First-principles data

Cr1 Ni1 O6 Pt1 (P-31c)
functional: r2SCAN+U
compression modulus: 168 GPa

Ca1 Cu2 F6 (C2/m)
functional: r2SCAN meta-GGA
compression modulus: 56 GPa